Simulation summary

Q: What does r2SCAN with half a core hole give for an O atom (neighbours In at 2.12 Å (which has 6 O), In at 2.18 Å (6 O), In at 2.27 Å (6 O), In at 2.45 Å (6 O)) in a-In-Zn-O (cation ratio In:Zn = 1:1) (pristine, quenched model 5, 1 eV broadening, energies calibrated against the measured ZnO peak) (remark: such values missed their lab check; a learned potential made the glass)?
A: The E_onset (O K-edge, σ = 0.25 Mb) is 531.10 eV, the spectral centroid Ec of the oxygen K-edge absorption in the range 528 to 548 eV is 537.94 eV, the photon energy of the 1st of 3 absorption maxima at the oxygen K edge is 533.3 eV, the position of the 2nd of 3 oxygen K-edge absorption peaks is 537.6 eV and the energy position of peak 3 of 3 in the O K-edge absorption spectrum is 539.5 eV.

Task: estimate the r2SCAN+rVV10 result for the reaction O-H* + O-Zr(NEt2)3* → (O)2Zr(NEt2)2* + HNEt2 (later ligand exchange; following O-H* + Zr(NEt2)4 → O-Zr(NEt2)3* + HNEt2; the grafted Zr is bonded to one O of the surface) on a-SiO2 at a surface coverage of 4.1 OH/nm² (simulation box cross-sectional area: 1.45 nm2) (remark: one patch of a glass that a learned potential made).
Answer: TS bond length of the new H-N bond 1.32 Å, TS bond length of the new Zr-O bond 3.28 Å, saddle-point distance R(O···H) of the bond broken in the reaction 1.18 Å, saddle-point distance R(Zr···N) of the bond broken in the reaction 2.17 Å and lower bound on the imaginary frequency of the transition state 564 cm⁻¹

Task: estimate the LAK on r2SCAN geometries result for a Zn atom (neighbours O at 1.98, 2.00, 2.17 and 2.18 Å; H at 1.67 Å; nearest metal Zn at 2.64 Å; 1.67 Å from the defect) at an O vacancy with one H 2.6 Å away (charge -1; as H on metal; the missing O was bonded to 3 In and 1 Zn; the metals nearest to the vacant site are In at 1.8 Å, Zn at 2.3 Å, In at 2.3 Å, In at 2.6 Å and Zn at 2.8 Å) in a-InGaZnO (In:Ga:Zn = 2:1:3) (remark: such values missed their lab check; a learned potential made the glass; it may ionize in a larger cell; metals trap two of the electrons, and in HSE06 such forms are almost never as stable as charge +1).
Answer: nuclear quadrupole coupling constant C_Q of ⁶⁷Zn 12.0 MHz and ηQ 0.23

Q: What does r2SCAN+rVV10 give for strontium- and germanium-codoped wurtzite GaN, with 16.7% and 16.7% of cation sites occupied, respectively (σ = 0, Ga32Sr8Ge8N48 SQS (one configuration), homogeneous P reversal, wurtzite → h-BN-like → inverted wurtzite) (remark: this method missed its lab check; real films switch at far lower fields)?
A: The intrinsic coercive field for forward switching, from the steepest slope of the energy path is 50.2 MV/cm and the intrinsic coercive field for backward switching, from the steepest slope of the energy path is 50.0 MV/cm.

Task: estimate the RPBE on r2SCAN geometries result for germanium in place of an titanium atom in amorphous TiB2 (mean of the per-site values) (remark: not checked against measurements; a learned potential made the glass).
Answer: ΔE_sub, reference: bulk Ge, bulk Ti 3.53 eV

Q: What does HSE06 give for V_O near the SiO2/Si0.75Ge0.25(001) interface, Si0.75Ge0.25 strained to Si (2-coordinated site (all Si) in amorphous SiO2, 0.4 Å away from interface 1) (remark: one site in one model; one charge is only metastable; this method missed its lab check)?
A: The +2/+1 CTL relative to the Si0.75Ge0.25 VBM is -0.03 eV, the conduction band minimum of Si0.75Ge0.25 minus the (+2/+1) charge transition level is 0.94 eV, the ε(+2/+1) − E_VBM, a-SiO2 is 3.74 eV, the E_CBM(a-SiO2) − ε(+2/+1) is 3.73 eV, the +2/0 CTL relative to the Si0.75Ge0.25 VBM is -1.40 eV and the conduction band minimum of Si0.75Ge0.25 minus the (+2/0) charge transition level is 2.31 eV.

Q: What does r²SCAN give for the Mg-N pair (Mg on Mo's site and interstitial N) in Mo (space group Im-3m) (supercell with 108 lattice sites) (remark: not checked against measurements; the interaction reaches far, so further shells and periodic images may matter)?
A: The binding energy of the lowest-energy configuration found (positive = attractive) is 0.715 eV.

Task: estimate the r²SCAN result for the complex formed by a Sc dopant on a Zr site and a Cl dopant on an O site in baddeleyite (ZrO2) (+2 charge state, on the oxygen site with 3 zirconium neighbors between 2.05 and 2.16 Å) (remark: such values missed their lab check).
Answer: ΔEB(O 1s) w.r.t. perfect bulk (initial-state approx., 1 atom, 3.1 Å from defect center) 0.50 eV, ΔEB(O 1s) w.r.t. perfect bulk (initial-state approx., 1 atom, 3.2 Å from defect center) 0.69 eV, ΔEB(O 1s) relative to the perfect crystal (initial state, mean of 2 atoms 3.4 Å from the defect centre) 0.34 eV, ΔEB(O 1s) w.r.t. perfect bulk (initial-state approx., 1 atom, 3.5 Å from defect center) 0.29 eV, ΔEB(O 1s) w.r.t. perfect bulk (initial-state approx., 1 atom, 4.6 Å from defect center) 0.50 eV and ΔEB(O 1s) w.r.t. perfect bulk (initial-state approx., 1 atom, 5.0 Å from defect center) 0.72 eV

Q: What does r²SCAN give for a Ga atom (bonded to 5 O; 3.13 Å from the defect) at interstitial H (charge -1; as H on metal; nearest metals In at 1.8 Å, In at 1.9 Å, Ga at 2.9 Å, Ga at 3.0 Å and Ga at 3.1 Å) in amorphous In-Ga-Zn oxide (In:Ga:Zn = 3:2:1) (remark: such values missed their lab check; a learned potential made the glass; usually not the lowest form at this charge; includes a lasting rearrangement of the glass)?
A: The gallium-71 quadrupolar coupling C_Q is -8.6 MHz and the ηQ is 0.89.

Task: estimate the r²SCAN result for an O atom (bonded to 4 In; to 3 In without the defect; 2.77 Å from the defect) at an O vacancy holding one H (charge +1; as H on metal; the missing O was bonded to 3 In; nearest metals In at 2.0 Å, In at 2.0 Å, In at 2.2 Å, Zn at 3.3 Å and In at 3.6 Å) in amorphous In-Zn oxide (In:Zn = 5:1) (remark: such values missed their lab check; a learned potential made the glass; the sign means little, as η is near 1).
Answer: C_Q (e²qQ/h) of ¹⁷O -2.35 MHz and ηQ 0.99

Task: estimate the rev-vdW-DF2//r2SCAN+rVV10 result for the etch step CHF3(g) → CF2 (near the surface, with no covalent bond to it) + F (on 2 Ga) + H (on 1 O) (CHF3 breaking its C-F bond) on adsorbate-free β-Ga2O3(010) (simulation box with 1.37 nm² in-plane area) (remark: not checked against measurements; other bonds change too; the surface is metastable, as it has a lower form).
Answer: intrinsic activation barrier (referenced to the adsorbed reactants) 0.74 eV, saddle-point energy relative to the separated-reactant asymptote 0.23 eV and activation energy of the reverse reaction 0.26 eV

Q: What does G0W0@ωB97X-D3(BJ)//ωB97X-D3(BJ) give for gaseous Ti(OiPr)2 (name: diisopropoxotitanium) (remark: not checked against measurements)?
A: The ionisation energy of occupied level 19, counted from the highest, degenerate levels grouped is 29.7 eV.

Task: estimate the PBEsol result for layered hexagonal (held flat) AlN with Mg on 16.7% of the cation sites and Ge on 16.7% of the cation sites (stress-free, one quasi-random Al32Mg8Ge8N48 cell) (remark: not checked against measurements).
Answer: energy relative to the wurtzite phase 217.2 meV per formula unit

Task: estimate the r2SCAN with half a core hole result for an O atom (neighbours Ga at 1.86 Å (which has 4 O), Ga at 1.91 Å (4 O), Zn at 2.05 Å (4 O), Zn at 2.05 Å (4 O); 3.43 Å from the defect) at an O vacancy (charge +2; the missing O was bonded to 1 Ga and 2 Zn; nearest metals Zn at 2.5 Å, Zn at 2.5 Å, Ga at 2.9 Å, Ga at 3.1 Å and Ga at 3.4 Å) in a-Ga-Zn-O (cation ratio Ga:Zn = 1:2) (broadening width 1 eV, energies corrected to reproduce the experimental peak in ZnO) (remark: not checked against measurements; a learned potential made the glass; includes a lasting rearrangement of the glass).
Answer: cross section at the 1st of 2 maxima in the O K-edge NEXAFS spectrum 1.01 Mb and absolute height of the 2nd of 2 peaks in the oxygen K-edge absorption spectrum 1.33 Mb

Q: What does PBEsol + Landauer transport give for magnesium at a Σ5 coincidence-site-lattice symmetric tilt boundary in fcc Rh, (310) plane and [001] tilt axis (substituted for Rh, areal solute concentration 4.38 atoms/nm²) (remark: the same calculation in r2SCAN missed its lab check on pure metals' clean boundaries; the solute changed the boundary's structure; may not be converged)?
A: The solute-induced increase in specific grain boundary resistance is 0.010 fΩ m², the area-specific resistance is 0.553 fΩ m², the R̄ is 56.5 % and the specific Landauer conductance (per unit area) is 1.022 ×10¹⁵ S/m².

Q: What does r2SCAN+rVV10 give for the band of the bend of OH bonded to Ga and In (the highest in wavenumber of 3 such; one mode per cell) at the reacting site after the step O-H* + O-SiH2(NEt2)* → (O)2SiH2* + HNEt2 (earlier: SiH2(NEt2)2 binds at O-H and loses NEt2 as HNEt2) on amorphous InGaZnO4 with 6.9 OH per nm² (1.2 nm² cell) (remark: not checked against measurements; one small patch, and a learned potential made the glass; the product may have lower forms)?
A: The IIR per cell (E ⊥ surface) is 8.0 km/mol.

Q: What does RPBE-D3//r2SCAN+rVV10 give for SiMe3Cl adsorbed on fluorinated bixbyite In2O3(111), with 10.1 F per nm² (undissociated, 0.56 molecules/nm²) (remark: not checked against measurements; one of several forms of this termination; at best metastable, as a reacted form is lower in r2SCAN+rVV10)?
A: The adsorption energy, defined as E(adsorbate/surface) − E(surface) − E(free adsorbate) is -0.65 eV.

Task: estimate the r2SCAN+rVV10//rev-vdW-DF2 result for SiHCl3* dissociating to SiCl3* + H* on Co/Si-terminated CoSi(100) at 1.3 iPr-amd/nm² (1.56 nm² cell, iPr-amd: N,N'-diisopropylacetamidinate) (remark: the same calculation in rev-vdW-DF2 missed its lab check on clean surfaces' barriers; the slab's lower magnetic state isn't used; it binds differently on the clean surface; the clean surface's cell may differ in width; the clean surface's value is doubtful).
Answer: change in apparent activation energy relative to the clean surface, both measured from the gas phase 1.22 eV

Q: What does r²SCAN give for a-In-Zn-O (cation ratio In:Zn = 1:5) (defect-free) (remark: such values missed their lab check; a learned potential made the glass)?
A: The ¹⁷O C_Q magnitude averaged over sites and over 6 quenched models is 2.42 MHz, the ¹⁷O NMR quadrupolar coupling C_Q (mean absolute value, minimum over 6 melt-quench models) is 2.32 MHz, the site-averaged absolute NQCC (C_Q) of O-17, maximum among 6 quenched structures is 2.55 MHz, the 1σ spread of the average magnitude of the ¹⁷O nuclear quadrupole coupling constant (C_Q) over 6 quenched structures is 0.08 MHz, the average absolute ⁶⁷Zn quadrupole coupling constant C_Q over 6 quenched models is 19.9 MHz and the mean size of the quadrupole coupling C_Q of ⁶⁷Zn, lowest of 6 quenched samples is 18.9 MHz.

Task: estimate the RPBE at r2SCAN's lattice result for the complex formed by an interstitial O atom and a Sc dopant on a Si site in 4H-SiC (space group P63mc) (4H polytype, charge state 0, point group Cs).
Answer: O–C bond length at the defect 1.373 Å

Q: What does RPBE give for the complex formed by a C dopant on a N site and a C dopant on a B site in h-BN (space group P63/mmc) (at the measured lattice, charge -1, C2v symmetry, atom: one of the defect's two C, with 1 C and 2 N as neighbours)?
A: The Einstein frequency along the stiffest axis (all other atoms fixed) is 1194 cm⁻¹.

Q: What does r²SCAN give for Ti migration by the vacancy mechanism in OsAl (space group Pm-3m) (starting from Ti on Os's site and a vacancy of Os, whose lowest pair has Ti moved to Al's site) (remark: not checked against measurements; an upper bound; activation energies built on it missed their lab check)?
A: The migration barrier in all three dimensions is 3.28 eV and the highest transition-state energy among the impurity hops, referenced to the ground-state impurity–vacancy complex is 1.99 eV.

Q: What does HSE06 on r2SCAN geometries give for an O atom (bonded to 1 In and 2 Ga; 2.88 Å from the defect) at an O vacancy holding one H (charge -1; as H on metal; the missing O was bonded to 1 In, 1 Ga and 1 Zn; nearest metals Ga at 1.5 Å, In at 1.8 Å, Zn at 2.1 Å, In at 3.6 Å and In at 3.6 Å) in a-InGaZnO (In:Ga:Zn = 2:1:1) (remark: such values missed their lab check; a learned potential made the glass; it may ionize in a larger cell; metals trap two of the electrons, and in HSE06 such forms are almost never as stable as charge +1)?
A: The C_Q (e²qQ/h) of ¹⁷O is 5.44 MHz.

Q: What does RPBE give for Ge (space group P63/mmc) (hexagonal-diamond structure, in tension along [0001], other stresses relaxed) (remark: not checked against measurements)?
A: The nominal tensile strain at the stress maximum is 16.4 %.